Computed values

We ran DFT (r2SCAN) on Nb3O [R-3c, rhombohedral] and found that its states at the Fermi level is 0.62 per eV per atom.

When C12H7CuN6O2 [P21, monoclinic] is calculated with r2SCAN+rVV10, the elastic constant (C11) is 20.9 GPa, the elastic constant (C12) is 14.2 GPa, the elastic constant (C13) is 15.3 GPa, the elastic constant (C22) is 20.6 GPa, the elastic constant (C23) is 7.4 GPa and the elastic constant (C33) is 37.0 GPa.

When FeNi2Ir [P4/mmm] is calculated with DFT (r2SCAN), the mean Bader charge (Fe) is 0.70 e, the mean Bader charge (Ni) is 0.05 e and the mean Bader charge (Ir) is -0.80 e.

When CoCrSe2 [Pmm2, orthorhombic] is calculated with r2SCAN+rVV10, the theoretical band gap is 0.00 eV.

When InCrVF6 [P312, trigonal] is calculated with r2SCAN+U, the mean spins with what they induce (Cr) is 3 μB and the mean spins with what they induce (V) is 3 μB.

We ran r2SCAN+U on Li2CuF4 [P4122] and found that its field gradient Vzz (Cu) is -24.1 ×10²¹ V/m², its field gradient's asymmetry (Cu) is 0.05, its quadrupole coupling size (Cu) is 128 MHz and its highest NQR line (Cu) is 64.0 MHz.

When K3ScU2S6 [C2/m] is calculated with r2SCAN+rVV10, the nearest neighbours (Sc–S) is 2.66 Å, the nearest neighbours (U–S) is 2.80 Å and the nearest neighbours (K–S) is 3.13 Å.

We ran hybrid DFT (HSE06) on Tutton's salt Cs2Mn(SO4)2·6H2O and found that its sizes of the largest moments within atomic spheres (Mn) is 4.30 μB.